Task: estimate the r2SCAN result for F trapped at a vacancy of Nb in niobium nitride NbN (P-6m2, #187) (F coordinated by 2 Nb and 4 N).
Answer: d_min(F-Nb) 2.02 Å, d_min(F-N) 2.32 Å and distance from F to the nearest ideal Nb lattice site (vacant) 1.24 Å

Task: estimate the DD-RSH-CAM result for a substitutional Bi impurity at the Ce site in ceria (CeO2) (Fm-3m, #225) (remark: spin-orbit coupling matters here, and is left out; r2SCAN misplaces the host's 4f levels; a charge may not be stable; this method missed its lab check).
Answer: E(1+/0) - E_VBM 1.64 eV, donor ionization energy (1+/0) 3.49 eV, acceptor ionization energy (0/1-) 1.71 eV and E_CBM - E(0/1-) 3.42 eV

Task: estimate the optB88-vdW//rev-vdW-DF2 result for bond cleavage in Ta(NH)I4* yielding Ta(NH)I3* + I* on ε-TaN(10-11) terminated by N atoms (remark: this method puts whole depositions too far uphill; a pose with a barely broken bond is lower).
Answer: reaction energy relative to isolated adsorbed species, without coadsorbate interactions -0.34 eV

Task: estimate the r²SCAN molecular dynamics result for the recoil ejection of SiF from the surface of fluorine-terminated silicon (100) in the 2×1 reconstruction (one F at each end of every dimer) (kick 50° from the outward normal at a random open azimuth to the group SiF as a whole, which has 3 Si-Si bonds to the surface and whose Si lies 1.51 Å below the highest atom, 1.18 nm² cell at 0 K, one trajectory after a recoil of 7.925 eV, the departing fragment being the kicked atoms with any ligands that hung on them, less any that have broken away) (remark: may be off, as the trajectory didn't conserve energy well).
Answer: Δz(t = 15.67 fs) of the outgoing fragment 0.55 Å, Δz(t = 31.3 fs) of the outgoing fragment 1.00 Å, Δz(t = 60.36 fs) of the outgoing fragment 1.55 Å, Δz(t = 96.18 fs) of the outgoing fragment 2.03 Å, Δz(t = 148.48 fs) of the outgoing fragment 2.52 Å and Δz(t = 194.25 fs) of the outgoing fragment 3.02 Å

Q: What does transition-state theory on HSE06-D3(BJ)//r²SCAN+rVV10 give for the reaction SiH3* + H* → SiH4(g) (recombinative desorption) at an adatom and the nearest rest atom (N-SiH3 and In-H) on N-adatom-decorated InN(0001)-(2×2) covered with H apart from the reacting site (in-plane supercell area 1.30 nm²) (remark: r2SCAN+rVV10 missed its lab check on barriers; the products lie above the transition state; the reference surface relaxed to a lower form)?
A: The base-10 logarithm of the barrier-crossing rate constant in s⁻¹ at 400 °C is -9.2, the base-10 logarithm of the barrier-crossing rate constant in s⁻¹ at 550 °C is -5.1 and the base-10 logarithm of the barrier-crossing rate constant in s⁻¹ at 700 °C is -2.3.

Task: estimate the ωB97M-V/C-PCM//B3LYP-D4 result for the aqueous cleavage of the In-O bond of In(OH)2(H2O)-OSn(OH)3 (a cluster model of an oxide of In, Ga, Zn or Sn, such as IGZO or ITO) by HF with H3O⁺ (explicit solvation by 3 extra waters, 1 molar etchant in preassociated form, bond from metal to entering group formed first) (remark: this method missed its lab check; includes the metal's uptake of water; the metal may hold too few waters; forms with a further bridge, which can be much lower, were left out).
Answer: activation free energy from the separated reactants to the first transition state (In–F bond formation) at 25 °C -145.7 kJ mol⁻¹ and G_rel(TS2) at 25 °C (In–O bond rupture, isolated reactants = 0) -157.7 kJ mol⁻¹

Q: What does RPBE ΔSCF on r²SCAN+rVV10 geometries give for a C atom (bonded to O and 2 C, and to Pd of the surface; C-O 1.33 Å, C-C 1.47 to 1.53 Å, C-surface Pd 2.12 Å) of intact adsorbed hexafluoroacetylacetone (enol) on pristine Pd(111) (adsorbed at an areal density of 0.95/nm²) (remark: its lab check passed, but had no case like this)?
A: The C 1s core-level binding energy relative to E_F (calibrated against one experimental peak) is 285.58 eV.

Q: What does LDA on r²SCAN+rVV10 geometries give for a free-standing (101) film of 7 cation layers cut from polar orthorhombic (Pca21) Hf0.5Zr0.5O2 (polar axis c, Hf and Zr in alternate planes, bare) (remark: not checked against measurements; it may have no barrier to the lower form; only metastable)?
A: The vacuum level difference between the polar faces (positive minus negative) is -1.76 eV.

Task: estimate the PBEsol ΔSCF on r²SCAN geometries result for a Si atom (bonded to 3 O at 1.63 to 1.65 Å and 1 N at 1.69 Å; bonded to the added N; 2.9 Å into the amorphous SiO2 from the electrode's outer plane) at interstitial N (2.0 Å into the amorphous SiO2 from the electrode's outer plane) in a stack of TaN(001)/a-SiO2/TaN(001) stack with 4.0 extra O atoms per nm² (remark: atoms' shifts narrowly missed their lab check; one small model of the interface; atoms move off their sites; the shift's zero is unsure by a few tenths of an eV; the frozen core made Si's shifts 12% too large in test molecules).
Answer: Si 2p XPS peak shift toward higher binding energy relative to the mean line of defect-free a-SiO2 at 3–5.5 Å from the metal -1.48 eV, Si 2p initial-state BE shift relative to the average for atoms between 3 and 5.5 Å from the metal in pristine amorphous SiO2 -0.66 eV and screening part of the Si 2p XPS chemical shift, measured from the mean line position 3–5.5 Å away from the metal in amorphous SiO2 with the defect absent -0.82 eV

Q: What does HSE06 ΔSCF on r²SCAN+rVV10 geometries give for an F atom (bonded to C, and to Hf of the surface) of intact adsorbed CF2 on amorphous HfO2 with 6.7 OH groups/nm² (adsorbed at an areal density of 0.84/nm²) (remark: not checked against measurements; one small patch, and a learned potential made the glass; partly dissociated, with a bond stretched by over 18%; at best metastable, as a reacted form is lower; a bond of the surface opens)?
A: The F 1s BE shift (reference: F attached to C in CF2 vapor) is -5.82 eV.

Q: What does r²SCAN on r²SCAN+rVV10 geometries give for a C atom (bonded to H and 2 C; C-C 1.38 to 1.48 Å) of intact adsorbed Pt(MeCp)Me3 on bare Ge(100), with buckled dimers (p(2×2)) (coverage 0.78 per nm²) (remark: partly dissociated, with a bond stretched by over 18%; at best metastable, as a reacted form is lower)?
A: The ground-state Bader charge of C is -0.15 e.

Task: estimate the rev-vdW-DF2 result for SiHCl3 adsorbed on the Ni/Si-terminated (111) surface of NiSi precovered with 1.3 iPr-amd per nm² (1.54 nm² cell, iPr-amd: N,N'-diisopropylacetamidinate).
Answer: net atoms-in-molecules (AIM) charge of the adsorbate -0.06 e, Δφ on adsorption 0.23 eV and largest harmonic frequency of the adsorbed species 2218 cm⁻¹

Q: What does HSE06 give for the O vacancy neighboring a substitutional N impurity at the O site in zircon-type ZrSiO4 (charge 0, spin 1/2, about Cs symmetry, nucleus: Zr with 7 O at 2.06 to 2.24 Å, 3.76 Å from the atom with the most spin) (remark: this charge is never the stable one)?
A: The f-orbital spin population in the atom's PAW sphere is 0.001 electrons.

Q: What does LAK on r²SCAN geometries give for an O atom (bonded to 3 Ga; 2.87 Å from the defect) at interstitial H (charge -1; as H on metal; nearest metals Ga at 1.6 Å, In at 2.3 Å, Ga at 3.0 Å, In at 3.1 Å and Ga at 3.2 Å) in indium gallium oxide (amorphous, 1 In per 5 Ga) (remark: such values missed their lab check; a learned potential made the glass; usually not the lowest form at this charge)?
A: The nuclear quadrupole coupling constant C_Q of ¹⁷O is 4.71 MHz.

Q: What does PBE0-D3(BJ)//ωB97X-D3(BJ) give for the reactant complex of the gas-phase ligand exchange Cu(hfac)(vtms) + BH3 → CuH(vtms) + BH2OC(CF3)(CHC(CF3)(O)) (singlet; hfac: hexafluoroacetylacetonate, vtms: vinyltrimethylsilane, SiC5H12) (remark: not checked against measurements)?
A: The 298 K enthalpy referenced to the isolated reactants is -55.7 kJ mol⁻¹.

Q: What does r²SCAN+rVV10 give for the band of the antisymmetric deformation of CH3 bonded to Mo and Si (the higher in wavenumber of 2 such; 2 modes per cell) at the reacting site before the step Cl* + SiMe3* → SiMe3Cl (earlier: SiMe3Cl dissociates at its bond to Cl) on bare Mo(110) surface (1.1 nm² per periodic cell) (remark: not checked against measurements)?
A: The IR intensity per cell with the field normal to the surface is 0.6 km/mol.

Task: estimate the r²SCAN-D4/SMD//B3LYP-D4 result for the aqueous cleavage of the Si-H bond of Si(OH)-H on an edge of a ten-atom cage cut from silicon and capped with H, as on a (100) face (a cluster model of silicon) by acid hydrolysis with H3O⁺ (extra explicit H2O: 3, etchant: 1 mol/L, pathway: direct, no adduct) (remark: this method missed its lab check; probably too high, as the hydronium must stay beside the bond).
Answer: complexation free energy at 25 °C (reactant complex minus separated reactants) 23.9 kJ mol⁻¹, Gibbs free energy of activation for Si–O bond formation, Si–H bond cleavage and H transfer at 25 °C relative to the separated reactants 106.9 kJ mol⁻¹ and product-complex free energy at 25 °C, referenced to the free reactants -41.0 kJ mol⁻¹

Task: estimate the binary-encounter-Bethe (BEB) theory on G0W0 levels//ωB97X-D3(BJ) result for gaseous SiCl3(OPh) (name: trichloro(phenoxy)silane) (remark: this method missed its lab check).
Answer: maximum total electron ionization cross section σ_max 27.2 Å²

Task: estimate the DD-r²SCAN result for Ge on Y's site next to Ge on Y's site in cubic Y2O3 (Ia-3) (in its lowest form at each charge) (remark: not checked against measurements).
Answer: relaxation volume in charge state +2 with the Fermi level at the valence band maximum -21.1 Å³, Ω_rel for q = +2 with E_F at the conduction-band minimum -11.8 Å³, biaxial strain coefficient of the defect formation energy ((001) plane, tensile positive), lowest value over all orientations, charge state +2, Fermi energy at the valence-band edge 116 meV/%, largest (most positive) strain derivative of the formation energy among defect orientations, (001) biaxial tension, charge state +2, Fermi level at the valence band maximum 281 meV/%, minimum ∂E_form/∂ε over orientations, uniaxial tension along [110] with lateral relaxation, charge state +2, Fermi level at E_v -11 meV/% and max. dE_f/dε over orientations (uniaxial stress ∥ [110], tensile ε > 0, q = +2, E_F = E_VBM) 127 meV/%

Q: What does HSE06-D3(BJ)//r²SCAN+rVV10 give for the reaction Hf* + 4 F* + SiH4(g) → Hf vacancy + HfHF3(g) + SiH3F(g) at a top Hf atom (originally bonded to 6 F) on amorphous-phase HfOF2 (1.39 nm² slab cell) (remark: r2SCAN+rVV10 missed its lab check on which materials etch; one site of one small amorphous model)?
A: The overall ΔE per removed atom is 3.50 eV.

Task: estimate the optB88-vdW//rev-vdW-DF2 result for the reaction Rh(C2H4)2(acac)* → Rh(C2H4)(acac)* + C2H4* on Rh(111) precovered with 1.3 acac per nm² (1.57 nm² cell, acac: acetylacetonate) (remark: the same calculation in rev-vdW-DF2 missed its lab check on clean surfaces' barriers; DFT didn't follow the whole path).
Answer: activation barrier relative to the adsorbed reactant 0.61 eV and E_TS relative to the gas-phase reactant -1.80 eV

Q: What does HSE06 give for near-interface N_O in an a-SiO2/a-InGaZnO4 stack (layer: amorphous InGaZnO4, distance from interface 1: 6.5 Å, bonded atoms: 1 Ga + 1 In + 1 Zn) (remark: one site in one model; a metastable level; the glass itself may hold the carrier; includes a wider rearrangement of the stack; its depth differs with its charge; this method missed its lab check)?
A: The (+2/+1) charge transition level above the VBM of amorphous InGaZnO4 is 2.46 eV, the CTL (+2/+1) depth below the a-InGaZnO4 CBM is 0.16 eV, the (+2/+1) charge transition level above the VBM of amorphous SiO2 is 2.82 eV, the CTL (+2/+1) depth below the a-SiO2 CBM is 4.66 eV, the (+1/0) charge transition level above the VBM of amorphous InGaZnO4 is 2.07 eV and the CTL (+1/0) depth below the a-InGaZnO4 CBM is 0.55 eV.

Q: What does transition-state theory with Eckart tunneling on PW6B95-D3(BJ)//ωB97X-D3(BJ) give for the gas-phase protolysis Ta(CH3)3Cl2 + CH3C(O)OH → Ta(CH3C(O)O)(CH3)2Cl2 + CH4 (remark: the same calculation in ωB97M-V missed its lab check on rates)?
A: The log10 k at 100 °C (high-pressure limit, k in cm³ molecule⁻¹ s⁻¹) is -16.9, the log10 k at 200 °C (high-pressure limit, k in cm³ molecule⁻¹ s⁻¹) is -16.6, the log10 k at 300 °C (high-pressure limit, k in cm³ molecule⁻¹ s⁻¹) is -16.5 and the log10 k at 400 °C (high-pressure limit, k in cm³ molecule⁻¹ s⁻¹) is -16.3.

Q: What does PBEsol give for diffusion of the pair of substitutional Si and a vacancy on Ni sites along the Σ5 (210)[001] symmetric tilt grain boundary in CsCl-type NiAl (remark: not checked against measurements; the defect's lowest form includes an antisite, and might come apart; a path might leave an antisite behind; a lower path may exist)?
A: The migration activation energy E_a,m parallel to [001] is 1.55 eV, the migration activation energy E_a,m parallel to [1-20] is 2.58 eV, the excess migration barrier over bulk for the easiest direction is -0.82 eV and the migration barrier in the easiest direction minus the bulk's, plus the segregation energy is -2.24 eV.